Calculated properties

crystal  method  remark  C height above the top atomic layer in charge state +1 [Å]  C Bader charge, charge state +1 [e]  total spin magnetisation (q = 0) [μ_B]  nearest-neighbor distance of the C atom (to Se) in the 0 charge state [Å]  C height above the top atomic layer in charge state 0 [Å]  C Bader charge, charge state 0 [e]
isolated C adatom on an unsupported 1T-PtSe₂ monolayer  HSE06  the same atoms are lower as another defect; such sites, shapes and spins missed their lab check  0.15  -0.59  0.0  1.79  0.10  -0.46